Simulation summary

hydrogen-passivated Si(100)-2×1 surface with one hydrogen atom on each dimer atom, etch step Br2(g) → Br (held as an anion, near the surface but with no covalent bond to it) + Br (on a further Si and a further Si), with the surface's Si-Si parted (the first reaction of Br2 near the Si-Si back bond of (*Si)2(*SiH)SiBr), periodic slab with a lateral area of 1.18 nm² by rev-vdW-DF2//r2SCAN+rVV10 (remark: not checked against measurements) => adsorption energy E_ads before reaction (negative = exothermic) -0.42 eV, relative energy of the product (separated reactants = 0) -0.12 eV
ScAl (Pm3̄m), Heᵢ diffusion by r2SCAN+rVV10 + harmonic transition-state theory on rescaled r2SCAN geometries and vibrations (remark: not checked against measurements; most of the impurity would be trapped at vacancies, so a measured diffusivity would be lower) => log10 diffusivity (m²/s, T = 100 °C) -11.7, log10 diffusivity (m²/s, T = 400 °C) -9.2, log10 diffusivity (m²/s, T = 800 °C) -8.1, effective activation energy of diffusivity, −k_B d(ln D)/d(1/T), at 400 °C 0.42 eV, log10 D_0 (D_0 in m²/s, T = 400 °C) -6.1